According to DFT-HSE06, Ca4AsP11 in P1 (-2% biaxial strain in the (100) plane) has a calculated lowest direct band-gap energy E$_{dir}$ of 2.000 eV.
According to DFT (LDA), orthorhombic KInSe in Cmcm, no. 63 (remark: doubtful: the gap is so narrow that the bands may be crossed or inverted) has a calculated lowest direct band-gap energy E$_{dir}$ of 0.052 eV.
According to HSE06@PBE, rhombohedral CdCN$_2$ in R$\bar{3}$m, no. 166 has a calculated lowest direct band-gap energy E$_{dir}$ of 3.595 eV.
According to DFT-HSE06, rhombohedral Be$_3$CdSeTe$_3$ in R3m, no. 160 (constrained to the Be$_3$ZnSeTe$_3$ lattice) has a calculated lowest direct band-gap energy E$_{dir}$ of 1.866 eV.
At the DFT-HSE06 level, orthorhombic Zn$_2$GeO$_4$ in Pbam, no. 55 (constrained to the Zn$_2$SiO$_4$ lattice) shows a calculated lowest direct band-gap energy E$_{dir}$ of 3.967 eV. In the lab, unstrained Zn2GeO4 (willemite, R-3) shows a band gap of 4.6 eV.
At the DFT (LDA) level, cubic Na$_3$TeF in Pm$\bar{3}$m, no. 221 (under biaxial strain of -2.4% in the (001) plane, other dimensions fixed) shows a calculated lowest direct band-gap energy E$_{dir}$ of 2.757 eV.
At the r2SCAN0 level, hexagonal CsBeP in P$\bar{6}$m2, no. 187 shows a calculated lowest direct band-gap energy E$_{dir}$ of 2.800 eV.
At the DFT-HSE06 level, Hg3Zn3Se4Te2 in Cm (at 0.5 GPa) shows a calculated lowest direct band-gap energy E$_{dir}$ of 0.798 eV.
According to DFT-r2SCAN, rhombohedral SrThBr$_6$ in R$\bar{3}$, no. 148 (constrained to the SrThCl$_6$ lattice) has a calculated lowest direct band-gap energy E$_{dir}$ of 4.486 eV.
According to r2SCAN+D3(BJ), rhombohedral BiInSe$_3$ in R3m, no. 160 (external pressure of 3 GPa) has a calculated lowest direct band-gap energy E$_{dir}$ of 0.941 eV.
According to HSE06+D3(BJ), hexagonal ordered Ge$_{0.5}$Si$_{0.5}$C in P$\bar{6}$m2, no. 187 has a calculated lowest direct band-gap energy E$_{dir}$ of 2.432 eV.
At the SCAN0 level, tetragonal PbCd$_2$Hg$_2$Se$_5$ in I$\bar{4}$m2, no. 119 shows a calculated lowest direct band-gap energy E$_{dir}$ of 1.377 eV.